Calculated properties

Within transition-state theory on RPBE with r2SCAN+rVV10's prefactor, one adsorbed Re atom at an A-type step (square, {100}-like step face) on Re(0001) (remark: the same calculation in r2SCAN+rVV10 missed its lab check on barriers) is found to have a hopping rate per path for step descent at 25 °C of 1.6e-11 s⁻¹, a hopping rate per path for step descent at 100 °C of 7.9e-07 s⁻¹, a hopping rate per path for step descent at 250 °C of 0.18 s⁻¹ and a hopping rate per path for step descent at 400 °C of 160 s⁻¹.